Relaxed structures from a DFT study of these cases:
- an O vacancy with 2 N in place of 2 O beside it near the interface of amorphous HfO2 on amorphous In2O3
- an O vacancy near the interface of amorphous HfO2 on amorphous In2O3

They can include metastable forms and reference structures, such as a clean host or a free molecule. Learned potentials proposed many of the starting structures, and made any amorphous part.

A periodic cell (Hf40In52N2O155, charge +1, net moment 1 μB), relaxed in r2SCAN:
249
Lattice="11 0 0 0 11 0 0 0 26.2338" pbc="T T T"
O 9.537 7.149 0.24
Hf 7.727 8.159 0.192
Hf 5.604 5.489 0.306
O 5.851 9.481 0.267
O 0.019 4.595 0.44
In 1.841 5.706 0.526
O 3.916 6.458 0.509
In 9.879 0.256 0.609
O 1.107 0.846 0.56
O 7.771 0.866 0.724
O 2.756 3.699 0.992
O 2.796 9.672 1.108
In 5.758 0.37 1.379
In 4.326 8.299 1.385
In 0.81 2.941 1.461
O 3.808 1.285 1.594
O 6.538 7.192 1.629
O 8.682 9.334 1.654
In 10.732 8.297 1.841
O 9.962 1.994 1.875
In 7.996 2.875 2.02
O 5.608 4.639 2.096
O 1.505 7.202 2.073
In 2.15 0.157 2.432
O 6.151 2.063 2.574
In 4.22 3.107 2.667
O 1.066 4.707 2.963
O 0.22 10.173 3.007
O 8.312 4.703 3.109
O 1.422 1.942 3.319
In 7.493 9.201 3.305
O 5.65 10.222 3.25
In 6.551 5.944 3.423
O 4.264 7.531 3.368
In 10.233 5.341 3.66
O 10.036 7.465 3.713
In 2.402 6.407 3.769
In 10.344 1.388 3.9
O 8.311 1.948 4.027
O 3.523 4.524 4.189
In 6.431 0.987 4.519
O 7.105 7.611 4.486
O 2.692 10.543 4.514
O 4.49 2.065 4.574
O 10.441 3.372 4.774
In 1.591 3.582 4.78
In 4.26 9.066 4.828
In 0.753 9.481 4.932
O 7.893 10.39 4.97
O 2.255 8.025 5.254
In 8.356 3.595 5.443
O 6.495 5.052 5.404
O 1.242 5.598 5.594
In 8.899 7.516 5.58
O 10.751 0.362 5.662
O 9.287 5.514 5.713
In 4.879 3.795 5.781
In 3.313 1.013 5.953
O 6.819 2.366 6.18
O 5.067 10.768 6.225
O 10.367 8.78 6.415
N 1.914 2.464 6.579
O 4.623 8.009 6.64
In 8.993 10.465 6.679
In 2.642 6.72 6.972
In 10.744 5.077 7.132
In 6.024 6.412 7.11
O 4.215 5.282 7.179
O 7.628 7.851 7.206
O 4.406 2.469 7.393
O 9.586 3.202 7.429
In 0.196 1.743 7.474
In 6.051 1.372 7.823
In 5.567 9.396 7.991
O 7.372 10.743 8.118
O 1.597 5.019 8.154
N 10.44 10.934 8.233
In 2.915 3.466 8.433
O 10.192 6.652 8.483
O 7.281 5.157 8.607
O 1.809 7.698 8.595
In 0.146 8.874 8.622
O 4.449 0.017 9.033
In 8.202 7.145 9.129
O 5.894 7.657 9.109
In 8.654 3.491 9.348
O 1.493 2.048 9.434
O 6.582 2.343 9.612
In 0.866 5.968 9.825
O 9.377 8.913 9.766
O 10.477 4.3 9.9
In 2.528 0.313 9.968
O 3.959 4.126 10.119
In 5.956 4.447 10.11
In 8.431 10.784 10.079
O 1.251 9.832 10.463
O 9.279 1.733 10.559
O 6.498 10.006 10.776
In 5.484 0.861 10.876
In 0.309 2.833 11.098
O 7.838 7.282 11.217
In 5.598 7.966 11.175
O 7.786 4.224 11.268
O 3.488 7.365 11.273
O 0.37 7.126 11.454
O 3.565 1.094 11.566
O 1.623 4.721 11.558
O 5.684 5.846 11.685
In 9.599 8.239 11.867
In 3.634 5.351 11.958
In 1.926 8.521 11.952
O 8.919 10.252 12.116
In 8.236 2.567 12.423
O 6.716 1.157 12.475
O 0.891 1.538 12.746
In 7.602 5.807 12.742
O 10.186 3.644 12.838
In 0.146 5.484 12.969
O 4.443 3.685 13.121
In 2.952 2.293 13.187
O 5.786 8.648 13.184
O 0.145 9.007 13.306
In 7.107 10.245 13.283
O 9.433 6.745 13.425
In 10.403 10.943 13.382
O 3.093 9.066 13.578
O 9.223 1.564 14.018
O 7.186 3.511 14.154
O 1.572 3.879 14.208
O 3.944 6.072 14.159
Hf 0.07 2.62 14.621
O 6.66 6.042 14.575
O 3.602 1.02 14.676
O 0.751 6.413 14.737
Hf 4.498 8.076 14.737
O 8.735 9.294 14.704
Hf 5.371 4.332 14.816
In 2.221 10.429 14.857
O 0.459 0.527 15.148
O 6.866 0.36 15.155
Hf 10.419 8.021 15.164
Hf 2.405 5.507 15.529
Hf 7.906 2.226 15.617
O 9.659 3.657 15.635
O 1.187 8.81 15.723
O 6.154 8.438 15.841
O 3.565 3.856 15.917
O 3.845 9.744 16.103
Hf 4.908 0.622 16.226
O 5.88 2.617 16.252
O 9.218 6.544 16.271
O 3.323 7.17 16.338
Hf 7.135 6.852 16.448
Hf 8.076 10.091 16.505
O 9.117 0.858 16.586
O 0.87 2.438 16.599
O 5.684 5.373 16.713
O 10.054 9.41 16.915
Hf 9.383 4.749 17.293
Hf 0.068 0.754 17.416
O 1.714 5.053 17.367
Hf 2.27 8.527 17.397
O 8.024 3.245 17.467
O 6.247 10.729 17.493
O 3.663 1.187 17.656
Hf 2.549 3.122 17.657
O 7.835 8.38 17.752
O 1.533 10.426 17.856
Hf 6.229 4.003 18.009
O 0.649 7.489 18.12
O 7.644 5.627 18.241
O 4.381 3.473 18.546
O 10.594 4.46 18.792
Hf 9.925 8.625 18.818
O 8.48 10.384 18.819
O 10.067 1.571 19.037
O 1.483 1.675 18.953
Hf 6.57 9.674 19.133
O 3.156 9.048 19.21
Hf 2.92 0.157 19.381
Hf 1.199 5.832 19.369
O 5.833 7.836 19.356
O 2.12 3.897 19.637
O 3.14 6.277 19.555
O 9.059 7.193 19.895
O 4.96 10.713 19.915
Hf 0.231 2.934 20.135
O 6.131 4.47 20.08
Hf 7.148 6.403 20.21
O 10.52 9.909 20.231
Hf 8.937 0.606 20.428
Hf 4.089 3.674 20.523
Hf 4.03 7.667 20.501
O 7.205 1.801 20.586
O 0.511 7.421 20.638
O 3.673 1.708 20.776
O 7.191 10.243 21.057
O 0.287 4.914 21.186
O 1.934 10.76 21.213
O 9.581 2.493 21.34
O 8.431 5.135 21.284
Hf 5.628 0.779 21.531
O 5.488 6.656 21.503
Hf 0.862 9.099 21.718
Hf 7.456 3.488 21.83
Hf 9.907 6.53 21.832
O 1.094 2.473 21.994
O 3.203 4.73 21.98
O 7.809 7.599 21.983
O 2.797 8.064 22.036
O 5.375 2.855 22.147
O 9.343 0.123 22.366
O 10.027 8.527 22.622
O 4.268 10.925 22.726
Hf 2.481 1.067 22.823
Hf 8.061 9.561 22.878
Hf 1.328 4.45 23.021
O 6.473 4.781 23.197
O 0.666 6.465 23.206
Hf 10.247 1.793 23.28
Hf 6.503 6.803 23.368
O 6.8 0.322 23.51
O 8.222 2.771 23.505
Hf 4.456 4.396 23.612
O 6.184 8.831 23.649
O 0.83 0.603 23.829
O 3.003 2.827 23.815
O 1.178 9.046 23.802
O 9.227 6.284 23.883
O 10.769 3.663 24.013
O 4.58 6.434 23.964
Hf 2.648 7.319 23.996
O 2.51 5.235 24.513
Hf 5.052 10.314 24.528
Hf 10.494 7.881 24.66
O 8.612 9.024 24.787
O 3.165 0.431 24.861
O 3.55 8.915 24.909
O 9.384 1.126 25.007
Hf 7.459 1.775 25.099
In 9.441 4.775 25.344
O 6.916 6.564 25.405
O 5.001 3.882 25.505
Hf 1.804 10.092 25.547
O 5.51 1.134 25.576
O 1.302 7.396 25.598
In 3.557 2.24 25.874
O 7.875 3.613 26.185
O 10.894 9.502 26.225

A periodic cell (Hf40In52N2O155, charge +2), relaxed in r2SCAN:
249
Lattice="11 0 0 0 11 0 0 0 26.2338" pbc="T T T"
O 7.749 3.725 0.04
O 9.561 7.111 0.244
Hf 7.702 8.104 0.231
Hf 5.83 5.323 0.372
In 1.897 5.575 0.412
O 4.064 6.264 0.417
O 5.8 9.352 0.364
O 0.999 0.828 0.54
O 10.982 4.539 0.455
In 9.792 0.184 0.611
O 7.693 0.879 0.73
O 2.688 3.611 0.985
O 2.71 9.675 1.039
In 4.05 8.144 1.208
In 5.72 0.267 1.411
In 0.696 2.855 1.451
O 3.773 1.213 1.586
O 6.823 6.881 1.577
O 8.733 9.365 1.593
In 10.864 8.191 1.757
O 9.847 1.878 1.984
O 1.76 7.154 1.95
In 7.912 2.824 2.066
O 5.539 4.617 2.217
In 2.112 0.122 2.402
O 6.046 2.041 2.546
In 4.122 3.098 2.623
O 0.977 4.658 2.968
O 0.332 10.002 2.979
O 4.444 7.442 3.248
O 1.341 1.876 3.251
O 8.174 4.597 3.27
In 7.802 9.409 3.391
O 5.882 10.271 3.413
In 6.421 6.108 3.475
In 10.133 5.25 3.64
In 2.383 6.284 3.709
O 10.257 7.368 3.681
In 10.159 1.192 3.993
O 8.125 1.846 4.159
O 3.361 4.484 4.217
O 2.867 10.335 4.406
In 6.19 1.147 4.517
O 4.267 2.133 4.542
O 7.32 7.754 4.451
In 1.436 3.411 4.727
In 4.478 8.944 4.73
O 10.3 3.256 4.76
O 8.992 10.363 4.783
In 0.932 9.324 4.859
O 2.427 7.795 5.221
In 8.222 3.632 5.384
O 6.265 5.314 5.431
O 0.415 0.526 5.586
O 1.121 5.386 5.633
In 9.103 7.553 5.57
O 9.191 5.508 5.705
In 4.716 3.914 5.776
In 3.294 0.846 5.877
O 5.228 0.03 6.161
N 1.331 1.555 6.165
O 6.519 2.699 6.161
O 10.694 8.723 6.42
O 4.911 8.265 6.641
In 8.978 10.248 6.841
In 2.423 6.556 6.961
In 10.615 4.939 7.129
In 5.952 6.497 7.171
O 7.934 8.28 7.223
O 3.948 2.489 7.275
O 4.131 5.339 7.301
O 9.496 3.12 7.452
In 5.848 1.522 7.742
In 0.07 1.718 7.89
O 7.353 0.019 8.028
In 5.826 9.501 8.142
O 1.508 4.835 8.153
O 10.153 6.525 8.413
N 10.236 10.908 8.395
O 7.301 5.214 8.57
O 1.752 7.574 8.619
In 0.25 8.983 8.637
In 3.016 3.616 8.712
O 4.462 0.131 8.927
In 8.271 7.173 9.109
O 6.021 7.581 9.054
O 1.55 2.101 9.445
In 8.587 3.479 9.366
O 6.486 2.478 9.519
In 0.761 5.943 9.803
O 9.511 8.782 9.815
O 10.458 4.233 9.873
In 2.615 0.355 9.963
In 8.673 10.802 9.974
In 6.029 4.608 10.16
O 4.066 4.19 10.299
O 1.373 9.844 10.399
O 6.515 9.961 10.394
O 9.272 1.814 10.631
In 5.597 0.855 10.768
In 0.283 2.869 11.179
O 7.854 7.284 11.229
O 3.555 7.423 11.25
In 5.672 7.99 11.161
O 7.8 4.261 11.296
O 3.683 1.148 11.51
O 1.64 4.726 11.531
O 0.414 7.112 11.48
O 5.71 5.914 11.772
In 9.626 8.242 11.883
In 1.956 8.534 11.933
In 3.64 5.441 12.041
O 8.901 10.261 12.069
O 6.743 1.113 12.415
In 8.226 2.585 12.447
O 0.956 1.6 12.77
In 7.641 5.839 12.791
O 10.177 3.703 12.879
In 0.196 5.513 13.01
In 3.002 2.305 13.141
O 5.794 8.752 13.139
O 4.437 3.74 13.166
O 0.176 9.03 13.292
In 7.149 10.281 13.35
O 9.46 6.784 13.464
In 10.289 10.885 13.521
O 3.104 9.099 13.563
O 9.232 1.602 14.031
O 7.183 3.508 14.16
O 1.563 3.97 14.229
O 3.945 6.14 14.168
Hf 0.099 2.655 14.622
O 6.676 6.048 14.612
O 3.615 1.058 14.667
Hf 4.513 8.146 14.737
O 8.806 9.426 14.676
Hf 5.385 4.348 14.849
O 0.764 6.462 14.784
In 2.226 10.473 14.829
O 6.876 0.407 15.174
O 0.466 0.562 15.16
Hf 10.44 8.034 15.19
Hf 7.924 2.258 15.648
Hf 2.426 5.545 15.553
O 9.663 3.671 15.654
O 1.194 8.869 15.717
O 6.228 8.499 15.781
O 3.57 3.889 15.936
O 3.867 9.784 16.075
Hf 4.906 0.657 16.233
O 5.888 2.653 16.27
O 9.195 6.575 16.28
O 3.35 7.228 16.34
Hf 7.122 6.879 16.482
Hf 8.069 10.115 16.537
O 9.126 0.872 16.602
O 0.882 2.473 16.601
O 5.669 5.4 16.743
O 10.032 9.386 16.916
Hf 9.376 4.775 17.3
Hf 0.079 0.8 17.431
O 1.724 5.086 17.381
Hf 2.255 8.553 17.396
O 8.026 3.267 17.493
O 6.24 10.753 17.503
O 3.65 1.204 17.656
Hf 2.551 3.152 17.67
O 7.817 8.403 17.768
O 1.511 10.447 17.871
Hf 6.225 4.021 18.029
O 0.642 7.504 18.098
O 7.638 5.645 18.256
O 4.381 3.474 18.564
O 10.593 4.474 18.786
Hf 9.92 8.634 18.834
O 8.473 10.405 18.822
O 1.473 1.701 18.956
O 10.055 1.588 19.057
Hf 6.56 9.694 19.148
O 3.161 9.082 19.185
O 5.822 7.856 19.334
Hf 2.912 0.178 19.385
Hf 1.194 5.845 19.363
O 3.123 6.308 19.539
O 2.114 3.915 19.646
O 9.031 7.22 19.907
O 4.952 10.735 19.927
Hf 0.213 2.951 20.145
O 6.125 4.471 20.099
Hf 7.13 6.415 20.219
O 10.498 9.93 20.246
Hf 8.928 0.612 20.448
Hf 4.087 3.676 20.541
Hf 4.014 7.698 20.479
O 7.196 1.809 20.61
O 0.476 7.44 20.606
O 3.652 1.714 20.801
O 7.185 10.249 21.073
O 0.267 4.915 21.182
O 1.915 10.767 21.206
O 8.424 5.135 21.273
O 9.562 2.499 21.373
O 5.461 6.675 21.459
Hf 5.622 0.786 21.551
Hf 0.838 9.105 21.707
Hf 7.444 3.503 21.849
Hf 9.891 6.526 21.827
O 1.072 2.472 21.995
O 3.186 4.72 21.985
O 7.785 7.586 22.006
O 2.768 8.097 22.005
O 5.366 2.852 22.167
O 9.322 0.126 22.394
O 10.008 8.519 22.617
O 4.255 10.913 22.733
Hf 2.465 1.07 22.808
Hf 8.059 9.547 22.895
Hf 1.312 4.431 23.003
O 6.436 4.811 23.179
O 0.694 6.468 23.156
Hf 10.216 1.797 23.309
Hf 6.412 6.834 23.351
O 6.786 0.352 23.536
O 8.195 2.827 23.564
Hf 4.435 4.394 23.633
O 6.152 8.865 23.629
O 0.803 0.596 23.829
O 2.986 2.818 23.808
O 4.491 6.455 23.847
O 1.154 9.034 23.793
O 9.277 6.251 23.883
O 10.766 3.658 24.03
Hf 2.599 7.309 23.951
O 2.493 5.204 24.513
Hf 5.003 10.285 24.529
Hf 10.474 7.854 24.656
O 3.13 0.43 24.832
O 8.589 8.982 24.791
O 3.509 8.885 24.93
O 9.327 1.152 25.043
Hf 7.384 1.762 25.095
O 6.876 6.582 25.341
In 9.412 4.762 25.354
O 5.039 3.792 25.488
Hf 1.728 10.134 25.489
O 5.469 1.044 25.609
O 1.273 7.319 25.589
In 3.561 2.206 25.863
O 10.875 9.463 26.19

A periodic cell (Hf40In52N2O155, charge +3, net moment 1 μB), relaxed in r2SCAN:
249
Lattice="11 0 0 0 11 0 0 0 26.2338" pbc="T T T"
O 7.824 3.697 0.008
Hf 7.728 8.143 0.213
Hf 5.753 5.424 0.347
O 9.564 7.159 0.261
O 5.845 9.432 0.314
O 0.031 4.595 0.44
In 1.887 5.675 0.475
O 4.019 6.366 0.48
In 9.851 0.255 0.645
O 1.079 0.882 0.556
O 7.764 0.887 0.735
O 2.756 3.691 1.01
O 2.759 9.707 1.078
In 4.202 8.258 1.262
In 5.763 0.338 1.404
In 0.788 2.933 1.435
O 3.818 1.279 1.599
O 6.692 7.047 1.614
O 8.708 9.347 1.651
In 10.786 8.302 1.816
O 9.942 1.997 1.937
O 1.601 7.234 2.003
In 7.988 2.884 2.066
O 5.652 4.581 2.148
In 2.131 0.173 2.412
O 6.176 2.018 2.619
In 4.238 3.088 2.666
O 1.044 4.772 2.96
O 0.22 10.176 2.976
O 8.316 4.694 3.191
O 1.422 1.968 3.307
O 4.328 7.489 3.277
In 7.548 9.223 3.311
O 5.698 10.22 3.292
In 6.528 5.959 3.454
In 10.22 5.387 3.697
In 2.433 6.413 3.712
O 10.189 7.558 3.82
In 10.359 1.42 3.96
O 8.318 1.965 4.133
O 3.533 4.531 4.201
O 2.708 10.443 4.407
In 6.44 0.969 4.544
O 7.17 7.624 4.476
O 4.463 2.05 4.562
In 1.607 3.622 4.705
In 4.312 9 4.752
O 10.468 3.416 4.856
In 0.736 9.409 4.878
O 7.956 10.379 4.993
O 2.285 7.984 5.221
O 6.455 5.057 5.427
In 8.305 3.634 5.464
O 1.277 5.577 5.612
In 8.924 7.583 5.631
O 10.836 0.342 5.671
O 9.259 5.563 5.717
In 3.308 0.872 5.821
In 4.856 3.75 5.797
O 6.69 2.415 6.212
O 5.066 10.708 6.164
N 1.766 2.198 6.331
O 4.648 7.917 6.578
O 10.423 8.842 6.551
In 9.014 10.552 6.706
In 2.702 6.641 6.912
In 10.742 5.024 7.066
In 6.04 6.356 7.139
O 7.612 7.855 7.224
O 4.144 2.357 7.343
O 4.236 5.176 7.287
O 9.535 3.21 7.435
In 0.151 1.762 7.569
In 5.921 1.349 7.817
In 5.633 9.336 7.903
O 1.559 4.78 8.108
O 7.271 10.742 8.095
N 9.976 0.283 8.457
O 10.194 6.553 8.473
In 3.029 3.499 8.634
O 7.295 5.161 8.626
O 1.857 7.471 8.587
In 0.152 8.592 8.61
O 4.484 10.973 8.988
In 8.199 7.13 9.134
O 5.877 7.636 9.104
O 1.529 2.011 9.363
In 8.639 3.484 9.373
O 6.52 2.389 9.555
O 9.412 8.874 9.698
In 0.9 5.816 9.805
In 2.569 0.258 9.883
O 10.49 4.22 9.937
In 8.5 10.809 10.041
In 5.997 4.499 10.167
O 1.267 9.747 10.223
O 4.027 4.095 10.276
O 9.216 1.813 10.67
In 5.505 0.887 10.834
O 6.527 10.032 10.83
In 0.257 2.728 11.128
O 7.838 7.323 11.208
In 5.572 8.004 11.152
O 7.789 4.266 11.307
O 3.478 7.382 11.266
O 0.355 7.087 11.37
O 3.564 1.06 11.491
O 1.665 4.697 11.546
O 5.682 5.905 11.708
In 9.618 8.257 11.816
In 1.88 8.52 11.87
In 3.644 5.394 12.032
O 8.915 10.262 12.085
O 6.644 1.231 12.488
In 8.216 2.594 12.471
In 7.593 5.866 12.739
O 0.957 1.563 12.766
O 10.186 3.65 12.875
In 0.175 5.468 12.923
In 2.982 2.281 13.115
O 4.456 3.685 13.14
O 5.745 8.653 13.177
O 0.154 8.989 13.233
In 7.031 10.28 13.161
O 9.446 6.751 13.396
O 3.023 9.044 13.542
In 10.194 10.789 13.646
O 9.217 1.569 14.04
O 7.194 3.461 14.225
O 1.577 3.931 14.202
O 3.933 6.078 14.167
O 3.616 1.009 14.632
Hf 0.102 2.625 14.583
O 6.643 5.991 14.569
O 8.777 9.335 14.648
O 0.761 6.414 14.712
Hf 4.446 8.084 14.71
Hf 5.379 4.272 14.842
In 2.173 10.454 14.755
O 6.86 0.316 15.13
Hf 10.352 7.868 15.113
O 0.457 0.558 15.173
Hf 2.403 5.481 15.522
Hf 7.921 2.183 15.653
O 9.671 3.565 15.692
O 0.994 8.918 15.746
O 6.118 8.4 15.816
O 3.575 3.84 15.927
O 3.755 9.751 16.072
Hf 4.884 0.621 16.207
O 9.143 6.423 16.183
O 5.875 2.565 16.278
O 3.239 7.209 16.291
Hf 7.085 6.784 16.424
Hf 8.019 10.056 16.469
O 9.154 0.739 16.593
O 0.941 2.491 16.576
O 5.664 5.32 16.732
O 9.866 8.987 16.925
Hf 9.365 4.71 17.308
Hf 2.249 8.601 17.344
O 1.763 5.064 17.383
Hf 0.094 0.898 17.454
O 8.021 3.19 17.509
O 6.248 10.722 17.488
O 3.608 1.127 17.638
Hf 2.582 3.146 17.675
O 7.793 8.36 17.658
Hf 6.243 3.973 18.049
O 1.285 10.383 17.997
O 0.723 7.47 18.101
O 7.644 5.612 18.247
O 4.417 3.39 18.575
O 10.623 4.49 18.78
O 8.554 10.322 18.832
O 10.049 1.641 19.048
O 1.49 1.72 18.966
Hf 10.123 8.631 18.986
O 3.171 9.102 19.122
Hf 6.608 9.705 19.154
Hf 1.25 5.851 19.349
O 5.878 7.867 19.298
Hf 2.917 0.181 19.414
O 2.155 3.926 19.649
O 3.173 6.324 19.568
O 9.033 7.284 19.889
O 4.975 10.693 19.954
O 6.125 4.494 20.099
Hf 0.234 2.987 20.161
Hf 7.15 6.425 20.22
O 10.53 10.011 20.372
Hf 8.961 0.613 20.455
Hf 4.112 3.676 20.547
Hf 4.046 7.754 20.462
O 7.219 1.824 20.598
O 0.453 7.536 20.558
O 3.686 1.706 20.794
O 7.226 10.272 21.072
O 0.305 4.967 21.169
O 1.961 10.781 21.233
O 8.461 5.157 21.255
O 9.597 2.516 21.37
O 5.493 6.745 21.457
Hf 5.657 0.792 21.564
Hf 7.475 3.516 21.841
Hf 9.909 6.565 21.847
Hf 0.885 9.143 21.774
O 1.115 2.512 21.997
O 3.221 4.741 21.984
O 7.829 7.598 22.012
O 2.8 8.118 21.998
O 5.391 2.864 22.166
O 9.316 0.177 22.422
O 10.033 8.555 22.651
O 4.278 10.944 22.746
Hf 2.504 1.108 22.831
Hf 8.082 9.584 22.908
Hf 1.345 4.483 23.007
O 6.463 4.842 23.146
O 0.73 6.529 23.126
Hf 10.255 1.828 23.313
Hf 6.451 6.861 23.357
O 6.803 0.37 23.531
O 8.225 2.844 23.548
Hf 4.463 4.424 23.623
O 6.185 8.886 23.639
O 0.84 0.624 23.827
O 3.019 2.855 23.825
O 1.194 9.075 23.823
O 9.318 6.286 23.896
O 4.54 6.479 23.886
O 10.793 3.702 24.013
Hf 2.64 7.346 23.971
O 2.515 5.255 24.513
Hf 5.048 10.336 24.543
Hf 10.5 7.9 24.681
O 8.615 9.032 24.807
O 3.171 0.468 24.862
O 3.549 8.927 24.938
O 9.392 1.2 25.055
Hf 7.449 1.807 25.116
In 9.448 4.778 25.355
O 6.921 6.587 25.358
O 5.05 3.871 25.492
Hf 1.784 10.157 25.529
O 5.518 1.121 25.612
O 1.3 7.37 25.582
In 3.588 2.263 25.882
O 10.897 9.525 26.217

A periodic cell (Hf40In52N2O155, charge +3, net moment 1 μB), relaxed in r2SCAN:
249
Lattice="11 0 0 0 11 0 0 0 26.2338" pbc="T T T"
O 7.796 3.715 0.015
Hf 7.717 8.133 0.216
Hf 5.78 5.393 0.345
O 9.555 7.148 0.252
O 5.829 9.412 0.324
O 0.015 4.588 0.453
In 1.89 5.654 0.47
O 4.034 6.333 0.461
In 9.827 0.242 0.642
O 1.06 0.866 0.563
O 7.74 0.892 0.733
O 2.742 3.672 1.005
O 2.749 9.707 1.081
In 4.158 8.227 1.239
In 5.742 0.317 1.41
In 0.775 2.916 1.434
O 3.802 1.267 1.603
O 6.717 7.002 1.6
O 8.694 9.363 1.637
In 10.791 8.273 1.806
O 9.924 1.985 1.932
O 1.637 7.229 1.987
In 7.961 2.87 2.067
O 5.632 4.563 2.15
In 2.123 0.164 2.424
O 6.154 1.995 2.621
In 4.224 3.074 2.673
O 1.043 4.761 2.951
O 0.234 10.14 2.99
O 8.261 4.668 3.215
O 1.403 1.953 3.312
O 4.345 7.454 3.262
In 7.559 9.242 3.311
O 5.684 10.21 3.313
In 6.465 5.976 3.455
In 10.189 5.35 3.646
In 2.428 6.393 3.709
O 10.099 7.48 3.71
In 10.336 1.419 3.96
O 8.3 1.955 4.126
O 3.518 4.525 4.2
O 2.736 10.449 4.44
O 7.115 7.651 4.469
In 6.43 0.974 4.559
O 4.462 2.063 4.577
In 1.585 3.621 4.71
In 4.333 8.983 4.73
O 10.447 3.415 4.816
In 0.761 9.42 4.892
O 7.946 10.393 4.998
O 2.303 7.974 5.193
In 8.293 3.645 5.435
O 6.423 5.104 5.434
O 1.263 5.579 5.614
In 8.888 7.551 5.577
O 10.819 0.352 5.676
O 9.243 5.546 5.717
In 4.842 3.781 5.802
In 3.326 0.887 5.852
O 6.691 2.462 6.211
O 5.135 10.784 6.212
N 1.768 2.207 6.333
O 10.398 8.762 6.413
O 4.652 7.98 6.586
In 9.046 10.485 6.698
In 2.662 6.684 6.925
In 10.729 5.067 7.078
In 6.026 6.395 7.148
O 7.611 7.908 7.214
O 4.212 5.226 7.291
O 4.146 2.403 7.357
O 9.574 3.196 7.433
In 0.174 1.782 7.622
In 5.937 1.377 7.804
In 5.687 9.371 7.902
O 1.56 4.861 8.128
O 7.396 10.807 8.117
N 10.489 10.908 8.245
O 10.188 6.616 8.467
In 3.034 3.574 8.63
O 7.299 5.184 8.615
O 1.803 7.579 8.564
In 0.181 8.833 8.598
O 4.517 0.009 8.984
In 8.22 7.161 9.123
O 5.891 7.664 9.103
In 8.646 3.487 9.345
O 1.559 2.062 9.378
O 6.542 2.402 9.546
O 9.402 8.921 9.739
In 0.849 5.915 9.788
In 2.583 0.288 9.893
O 10.481 4.25 9.924
In 8.451 10.79 10.075
In 6.017 4.51 10.16
O 4.052 4.09 10.286
O 1.321 9.791 10.354
O 9.275 1.74 10.541
In 5.514 0.91 10.826
O 6.505 10.03 10.823
In 0.325 2.798 11.118
O 7.85 7.305 11.208
In 5.582 7.991 11.16
O 7.812 4.242 11.289
O 3.49 7.371 11.276
O 0.365 7.106 11.413
O 3.59 1.076 11.499
O 1.658 4.716 11.519
O 5.699 5.892 11.718
In 9.617 8.259 11.833
In 1.905 8.521 11.911
In 3.648 5.387 12.026
O 8.9 10.262 12.117
In 8.263 2.578 12.436
O 6.696 1.226 12.454
In 7.61 5.842 12.742
O 0.983 1.606 12.763
O 10.191 3.65 12.848
In 0.188 5.476 12.933
In 2.999 2.277 13.124
O 4.457 3.689 13.145
O 5.746 8.652 13.182
In 7.021 10.279 13.182
O 0.143 8.981 13.273
O 9.448 6.74 13.408
O 3.033 9.038 13.579
In 10.181 10.774 13.681
O 9.231 1.575 14.028
O 7.202 3.466 14.198
O 1.567 3.961 14.202
O 3.947 6.078 14.175
O 3.627 1.004 14.637
Hf 0.113 2.63 14.575
O 6.657 5.997 14.575
O 0.772 6.43 14.72
Hf 4.459 8.079 14.728
O 8.764 9.328 14.666
Hf 5.387 4.282 14.841
In 2.182 10.455 14.78
O 6.861 0.325 15.129
Hf 10.359 7.87 15.121
O 0.467 0.566 15.169
Hf 2.41 5.488 15.527
Hf 7.924 2.195 15.635
O 9.674 3.575 15.675
O 6.129 8.409 15.83
O 0.996 8.927 15.765
O 3.575 3.841 15.925
O 3.764 9.756 16.094
Hf 4.887 0.626 16.219
O 9.152 6.428 16.194
O 5.88 2.575 16.268
O 3.246 7.215 16.302
Hf 7.095 6.79 16.431
Hf 8.02 10.064 16.482
O 9.159 0.749 16.58
O 0.941 2.495 16.573
O 5.667 5.327 16.734
O 9.88 9.007 16.927
Hf 9.37 4.708 17.302
O 1.761 5.069 17.385
Hf 2.253 8.601 17.359
Hf 0.095 0.903 17.455
O 8.024 3.193 17.496
O 6.251 10.729 17.493
O 3.611 1.139 17.644
Hf 2.581 3.152 17.676
O 7.813 8.362 17.671
Hf 6.246 3.975 18.046
O 1.302 10.396 17.994
O 0.717 7.474 18.105
O 7.647 5.61 18.247
O 4.415 3.401 18.572
O 10.622 4.488 18.779
O 8.548 10.333 18.83
O 10.046 1.641 19.049
O 1.486 1.727 18.965
Hf 10.109 8.627 18.986
O 3.167 9.107 19.135
Hf 6.604 9.707 19.159
O 5.876 7.869 19.297
Hf 2.913 0.186 19.416
Hf 1.244 5.852 19.352
O 3.166 6.331 19.564
O 2.153 3.929 19.651
O 9.029 7.279 19.896
O 4.972 10.697 19.954
O 6.127 4.49 20.098
Hf 0.23 2.987 20.163
Hf 7.146 6.422 20.219
O 10.524 10.008 20.368
Hf 8.956 0.615 20.458
Hf 4.11 3.676 20.546
Hf 4.041 7.753 20.466
O 7.213 1.823 20.601
O 0.447 7.533 20.561
O 3.681 1.708 20.795
O 7.221 10.271 21.075
O 0.298 4.964 21.169
O 1.951 10.783 21.233
O 8.456 5.155 21.257
O 9.59 2.516 21.373
O 5.487 6.738 21.45
Hf 5.65 0.792 21.568
Hf 7.469 3.517 21.843
Hf 9.903 6.561 21.848
Hf 0.878 9.141 21.774
O 1.107 2.51 21.999
O 3.213 4.737 21.982
O 7.821 7.597 22.014
O 2.793 8.12 22
O 5.385 2.862 22.167
O 9.31 0.175 22.424
O 10.027 8.553 22.65
O 4.269 10.942 22.748
Hf 2.492 1.104 22.834
Hf 8.076 9.581 22.911
Hf 1.338 4.476 23.007
O 6.453 4.843 23.144
O 0.728 6.526 23.123
Hf 10.243 1.828 23.319
Hf 6.436 6.862 23.353
O 6.794 0.372 23.534
O 8.215 2.847 23.553
Hf 4.455 4.421 23.623
O 6.173 8.888 23.633
O 0.827 0.624 23.832
O 3.01 2.85 23.824
O 1.186 9.073 23.826
O 9.317 6.28 23.894
O 4.524 6.478 23.87
O 10.787 3.7 24.019
Hf 2.628 7.34 23.971
O 2.509 5.247 24.513
Hf 5.034 10.327 24.544
Hf 10.492 7.895 24.68
O 8.606 9.027 24.806
O 3.157 0.462 24.86
O 3.537 8.918 24.95
O 9.372 1.199 25.057
Hf 7.427 1.805 25.115
O 6.912 6.587 25.345
In 9.439 4.78 25.361
O 5.053 3.849 25.482
Hf 1.769 10.157 25.535
O 5.501 1.104 25.617
O 1.288 7.355 25.583
In 3.583 2.255 25.881
O 10.886 9.513 26.22
